{"compound": "Nb2CSn MAX phase", "space_group": "P63/mmc", "system": "neutral C interstitial, 32-atom cell, from the pure elements", "method": "PET-OMat-S (machine-learned potential)", "ΔE_f [eV]": 3.22}
{"compound": "Pt3Se4S2", "space_group": "R3", "system": "neutral sulfur-site vacancy (site 2 of 2), 36 atoms per supercell, pure elements as reference", "method": "DFT-PBE", "remark": "doubtful: it includes the strain energy of another functional's geometry", "ΔE_f [eV]": 1.39}
{"compound": "BaSrTiO4", "space_group": "I4mm", "system": "neutral O vacancy (site 1 of 3), 35-atom cell, from the pure elements", "method": "MACE-MPA-0 (machine-learned potential)", "ΔE_f [eV]": 4.86}
{"compound": "Ir2ReNbTi4", "space_group": "R-3m", "system": "neutral rhenium-site vacancy, 32 atoms per supercell, pure elements as reference", "method": "DFT (LDA)", "ΔE_f [eV]": 1.96}
{"compound": "CdSbSe3", "system": "neutral antimony-site vacancy in a sheet, 30 atoms per supercell, pure elements as reference", "method": "MACE-MPA-0 (machine-learned potential)", "ΔE_f [eV]": 1.07}
{"compound": "InAlSe2", "space_group": "Cm", "system": "neutral Se vacancy (site 1 of 6), 36-atom cell, from the pure elements", "method": "PET-OMat-S+D3(BJ) (machine-learned potential)", "ΔE_f [eV]": 2.59}
{"compound": "mixed-valence perovskite AuCsCl3", "system": "neutral antisite chlorine on the gold sublattice (4-fold site), 30 atoms per supercell, pure elements as reference", "method": "SevenNet-0 (machine-learned potential)", "ΔE_f [eV]": 1.45}
{"compound": "Al3GaCdZnO8", "space_group": "R3m", "system": "neutral antisite zinc on the aluminum sublattice, 28 atoms per supercell, pure elements as reference", "method": "DFT-PBE", "remark": "doubtful: it includes the strain energy of another functional's geometry", "ΔE_f [eV]": 5.77}
{"compound": "SnGeO4", "space_group": "Cmmm", "system": "neutral germanium-site vacancy, 24 atoms per supercell, pure elements as reference", "method": "AM05", "remark": "doubtful: it includes the strain energy of another functional's geometry", "ΔE_f [eV]": 10.88}
{"compound": "CrAu7", "space_group": "Fm-3m", "system": "neutral Au-on-Cr antisite, 32-atom cell, Cr-rich", "method": "MACE-MPA-0 (machine-learned potential)", "ΔE_f [eV]": -0.62}
{"compound": "ZrSi5N8", "space_group": "I-4", "system": "neutral oxygen interstitial defect, 28 atoms per supercell, pure elements as reference", "method": "DFT-PBEsol", "remark": "doubtful: it includes the strain energy of another functional's geometry", "ΔE_f [eV]": -0.03}
{"compound": "Mn2In2O7", "space_group": "Fd-3m", "system": "neutral manganese-site vacancy, 44 atoms per supercell, pure elements as reference", "method": "revTPSS", "remark": "doubtful: it includes the strain energy of another functional's geometry", "ΔE_f [eV]": 10.93}
{"compound": "epsilon-InAu3", "system": "neutral gold-site vacancy (site 1 of 2), 32-site supercell, μ_Au at the Au-rich limit", "method": "MACE-MPA-0 (machine-learned potential)", "ΔE_f [eV]": 0.17}
{"compound": "Cs2Se", "space_group": "Pnma", "system": "neutral hydrogen interstitial defect, 24-site supercell, μ_Cs at the Cs-rich limit", "method": "rSCAN", "remark": "doubtful: it includes the strain energy of another functional's geometry", "ΔE_f [eV]": 1.56}
{"compound": "Zn5CdS5Se", "space_group": "P3m1", "system": "neutral zinc-site vacancy (site 1 of 5), 36 atoms per supercell, pure elements as reference", "method": "PET-OMat-S (machine-learned potential)", "ΔE_f [eV]": 3.57}
{"compound": "Ge3N4", "space_group": "I-43d", "system": "neutral fluorine interstitial defect, 28 atoms per supercell, pure elements as reference", "method": "DFT-PBE", "remark": "doubtful: it includes the strain energy of another functional's geometry", "ΔE_f [eV]": 1.55}
{"compound": "dhcp Al", "space_group": "P63/mmc", "system": "neutral aluminum vacancy (site 1 of 2), 36 atoms per supercell, pure elements as reference", "method": "PET-OMat-S (machine-learned potential)", "ΔE_f [eV]": 0.50}
{"compound": "W2GeSi3", "space_group": "Cmmm", "system": "neutral tungsten-site vacancy (next to 10 Si), 24 atoms per supercell, pure elements as reference", "method": "DFT-PBEsol", "ΔE_f [eV]": 3.53}
{"compound": "GaN", "system": "neutral nitrogen-site vacancy, 36-site supercell, μ_N at the N-rich limit", "method": "DFT-PBE", "remark": "doubtful: it includes the strain energy of another functional's geometry", "ΔE_f [eV]": 3.30}
{"compound": "GaSe", "system": "neutral Ga-on-Se antisite in a sheet, 36-atom cell, Se-rich", "method": "revPBE+D3(BJ)", "remark": "doubtful: it includes the strain energy of another functional's geometry", "ΔE_f [eV]": 4.21}
{"compound": "ZrHfO4", "space_group": "P-4m2", "system": "neutral copper interstitial defect, 24 atoms per supercell, pure elements as reference", "method": "PET-OMat-S (machine-learned potential)", "ΔE_f [eV]": 5.05}
{"compound": "InScCdO4", "space_group": "R3m", "system": "neutral scandium self-interstitial, 28 atoms per supercell, pure elements as reference", "method": "TPSS", "remark": "doubtful: it includes the strain energy of another functional's geometry", "ΔE_f [eV]": -1.98}
{"compound": "NiSi2", "space_group": "Fm-3m", "system": "neutral antisite nickel on the silicon sublattice, 24-site supercell, μ_Ni at the Ni-rich limit", "method": "DFT-r2SCAN", "remark": "doubtful: it includes the strain energy of another functional's geometry", "ΔE_f [eV]": -0.76}
{"compound": "YLaO3", "space_group": "P3m1", "system": "neutral antisite lanthanum on the yttrium sublattice, 30 atoms per supercell, pure elements as reference", "method": "DFT (LDA)", "ΔE_f [eV]": 0.42}
{"compound": "GaInSeTe", "space_group": "R3m", "system": "neutral tellurium-site vacancy, biaxially strained by +1% in the (0001) plane (ordered-cell indices), supercell of 28 atoms, chemical potentials of the pure elements", "method": "PBE+D3(BJ)", "ΔE_f [eV]": 1.05}
{"compound": "PtSSe", "system": "neutral antisite sulfur on the platinum sublattice in a sheet, 36 atoms per supercell, pure elements as reference", "method": "DFT-PBE", "remark": "doubtful: it includes the strain energy of another functional's geometry", "ΔE_f [eV]": 1.84}
{"compound": "W4SeTe7", "space_group": "P3m1", "system": "neutral antisite selenium on the tellurium sublattice (site 6 of 7), 36 atoms per supercell, pure elements as reference", "method": "rev-vdW-DF2", "remark": "doubtful: it includes the strain energy of another functional's geometry", "ΔE_f [eV]": -0.58}
{"compound": "hexagonal GeSb4Te7", "space_group": "P-3m1", "system": "neutral Te vacancy (site 2 of 4), 36-atom cell, from the pure elements", "method": "rev-vdW-DF2", "ΔE_f [eV]": 1.63}
{"compound": "Al2AsSb", "space_group": "P3m1", "system": "neutral antisite aluminum on the arsenic sublattice (site 2 of 3), 48 atoms per supercell, pure elements as reference", "method": "MACE-MPA-0 (machine-learned potential)", "ΔE_f [eV]": 2.22}
{"compound": "FeAgC2O6", "space_group": "R-3", "system": "neutral oxygen-site vacancy, 30 atoms per supercell, pure elements as reference", "method": "DFT-r2SCAN", "remark": "not the ground state; doubtful: it includes the strain energy of another functional's geometry", "ΔE_f [eV]": 4.05}
{"compound": "Ta2Mo2AsP3", "space_group": "Cm", "system": "neutral As-on-P antisite (site 3 of 3), 24-atom cell, from the pure elements", "method": "DFT-r2SCAN", "ΔE_f [eV]": 0.78}
{"compound": "ZnMgO2", "space_group": "Pmn21", "system": "neutral oxygen-site vacancy (next to 3 Mg and 1 Zn), +2% biaxial strain in the (001) plane (hexagonal {0001}), 32-atom supercell, referenced to the pure elements", "method": "DFT-PBEsol", "ΔE_f [eV]": 5.45}